DFT results

ScGaAlN3 in I4mm / r²SCAN / lowest optical-branch frequency at the BZ center (negative for an imaginary mode): 121.5 1/cm
V2Pt3 in I4/mmm / HSE / lowest optical-branch frequency at the BZ center (negative for an imaginary mode): 71.42 1/cm
MgZnO2 in Cmmm, #65, (001) biaxial strain, ε = -0.75% / GGA-PBEsol / lowest optical-branch frequency at the BZ center (negative for an imaginary mode): 65.66 1/cm / isotropic average of the lattice thermal conductivity tensor at 300 K: 25.78 W m-1 K-1 / average lattice thermal conductivity of the isotopically pure crystal at 300 K: 27.36 W m-1 K-1
KLaSrF6 in P3, #143 / PET-MAD-S 1.6 (machine-learned potential) (remark: doubtful) / lowest optical-branch frequency at the BZ center (negative for an imaginary mode): 43.19 1/cm
scheelite-type SrMoO4, (100) biaxial strain, ε∥ = +4.5%, ε⊥ = 0 / r²SCAN / lowest optical-branch frequency at the BZ center (negative for an imaginary mode): 90.09 1/cm / mean electronic dielectric constant ε∞: 3.254 / directionally averaged long-wavelength refractive index: 1.804 [experimental value: unstrained SrMoO4 (I41/a): refractive index = 1.91 (at 589 nm)]
Zn2SSe in I-42d, #122, (110) biaxial strain, ε = -0.5% / r²SCAN / lowest optical-branch frequency at the BZ center (negative for an imaginary mode): 79.33 1/cm
ZrMoNbN3 in P3m1, #156 / HSE / lowest optical-branch frequency at the BZ center (negative for an imaginary mode): 114.2 1/cm
Bi2Te2O7 in C2/m, +2% uniaxial strain along [100] / GGA-PBEsol / lowest optical-branch frequency at the BZ center (negative for an imaginary mode): -69.12 1/cm / mean electronic dielectric constant ε∞: 5.507 / directionally averaged long-wavelength refractive index: 2.347